DFT results

[DD-r²SCANH with spin-orbit coupling] AlInAg₂Te₄ (space group I-4): energy by which the lowest direct gap exceeds the band gap with the DD-r2SCANH functional = 0.00 eV
[PBEsol, from the optical spectrum] Pb₃MgLi₂ (space group P4/mmm), wavelength: 633, thickness: 10: Drude plasma frequency = 8.50 eV